a two-atom system of uncharged Rb and Ag in free space (classical trajectories on the repulsive branch of the lowest potential curve found, at the stated c.m. energy) was studied in scalar-relativistic LDA (remark: not checked against measurements), where its σ$_m$ at 100 eV equals 4.75 Å², its σ$_m$ at 300 eV equals 3.05 Å², its σ$_m$ at 1000 eV equals 1.74 Å² and its σ$_m$ at 3000 eV equals 0.908 Å². Within r²SCAN, an In atom (with a share of the trapped electrons; neighbours O at 2.07, 2.09, 2.13 and 2.61 Å; nearest metal In at 2.75 Å; 3.02 Å from the defect) at interstitial H (charge -1; as a hydroxyl; nearest metals In at 2.6 Å, In at 2.7 Å, In at 3.0 Å, Zn at 3.0 Å and In at 3.2 Å) in amorphous indium gallium zinc oxide with an atomic ratio of In:Ga:Zn = 4:2:3 (remark: such values missed their lab check, which had only other elements; a learned potential made the glass; metals trap two of the electrons, and in HSE06 such forms are almost never as stable as charge +1; the sign means little, as η is near 1) is found to have a QCC C_Q for In-115 of -183 MHz and an EFG asymmetry parameter η of 0.97. Within r2SCAN+rVV10, one Ar atom in borosilicate glass (Si$_{30}$B$_8$O$_{72}$ model, Si:B = 15:4) (most stable site in a single supercell, center 3.57 Å from the nearest unperturbed host atom, shortest guest–host distance d(Ar–O) = 3.58 Å) (remark: not checked against measurements; the glass is a bond-switching model) is found to have an insertion energy (from the gas phase, negative when bound) of -0.29 eV and a zero-point correction to the dissolution energy of 0.01 eV. the gas-phase electron–CoCl$_2$(PH$_3$) collision process yielding the CoCl(PH$_3$)⁺ fragment ion, a neutral Cl atom and 2 free electrons was studied in r2SCAN-D4//ωB97X-D3(BJ) (remark: not checked against measurements), where its thermochemical onset at 0 K equals 11.27 eV. Within r2SCAN on r2SCAN+rVV10 geometries, one H2 molecule in Al$_3$O$_3$N in non-crystalline form (most stable site in a single supercell, center 2.11 Å from the nearest unperturbed host atom, shortest guest–host distance d(H–Al) = 2.10 Å) (remark: not checked against measurements; a learned potential made the glass; for the intact gas, which may also react with the glass) is found to have an insertion energy (from the gas phase, negative when bound) of 0.45 eV. The etch step (*Ge)2(*GeH)SiF + HF(g) → (*Ge)(*GeH)SiF2 + *GeH (HF breaking the Si-Ge back bond; Ge in place of three of the site's Si neighbours) on Si(100)-(2×1), with one H on each dimer atom (1.18 nm² cell) was studied in RPBE//r2SCAN+rVV10 (remark: r2SCAN+rVV10 missed its lab check on barriers), where its energy barrier from the adsorbed state equals 1.52 eV, its saddle-point energy relative to the separated reactants equals 1.46 eV and its reverse reaction barrier equals 1.70 eV. substitutional Pt on one Si site 2.7 Å below the Si-terminated IrSi(011) surface (crystal axes b, a, c in order of increasing length) was studied in BEEF-vdW on rescaled rev-vdW-DF2 geometries (remark: the same calculation in rev-vdW-DF2 missed its lab check on pure metals; reference state: a whole plane shifted sideways, so it may depend on the slab's size), where its segregation energy relative to the equivalent site 4.5 Å below the surface (negative if this site is favored) equals -0.04 eV. Within r²SCAN, Ta on Zr's site in monoclinic ZrO2 (P21/c) (charge +1, atom: Zr with 7 O at 2.05 to 2.25 Å, 3.9 Å from the defect) is found to have a QTAIM atomic charge of Zr in the ground state of 2.67 e and a defect-induced change in the Bader charge on zirconium of 0.01 e.